First-principles data

According to r2SCAN+rVV10, AsS2Sb3Sn4Te8 in Cm, monoclinic (remark: doubtful: it includes the strain energy of another functional's geometry) has an energy of mixing ΔE_mix (reference states: Sn2Sb2STe4 and Sn2As2STe4, both in space group P-3m1) of 2.752 meV per atom.